Within r²SCAN+rVV10, ZnPtS2 in P2/m, #10 (nonmagnetic calculation) is found to have a density of 7.04 g/cm³ and a cohesive energy of 4.17 eV/atom.
Within HSEsol, NaTi(HF2)F4 in C2/c, #15 is found to have a volume of 16.4 Å³/atom.
Within r2SCAN meta-GGA, La2HfO4 in Pbam, #55 is found to have a density of 8.24 g/cm³, an energy above competing phases of 120 meV/atom, a cohesive energy of 7.02 eV/atom and a states at Fermi level of 0.03 per eV per atom.
Rh3V2O10 in P4_2/mnm, #136 was studied in r²SCAN+rVV10, where its energy above competing phases equals 31 meV/atom and its states at Fermi level equals 0.37 per eV per atom.
YThAu2AlSn in P-4m2, #115 was studied in r2SCAN meta-GGA, where its net magnetic moment equals 0.00 μB/atom.
Within r2SCAN meta-GGA, TiVRu4Ge2 in R-3m, #166 is found to have a shear modulus of 131 GPa and a Young's modulus of 335 GPa.
Cu2TiO5 in C2/m was studied in r2SCAN meta-GGA, where its formation energy equals -1.51 eV/atom.
Within r2SCAN meta-GGA, MgTi2VN4 in P2/c, #13 is found to have a bulk modulus of 240 GPa.
Within r2SCAN meta-GGA, SrMn2Co2Al2Ge2 in P4mm is found to have a density of 5.89 g/cm³, an energy above competing phases of 164 meV/atom, a cohesive energy of 3.99 eV/atom and a states at Fermi level of 0.40 per eV per atom.
AgAlSiS4 in I-4 was studied in HSE06 hybrid DFT, where its calculated least direct gap equals 4.26 eV.
marcasite-type OsP2 in Pnnm, #58 was studied in r²SCAN+rVV10, where its bulk modulus equals 228 GPa.
Within r2SCAN meta-GGA, Mg7Ga4 in P-6m2, #187 is found to have an energy given off on taking up N2 of 4.27 eV per molecule and a mass that the first step takes up as N2 of 6.2 %.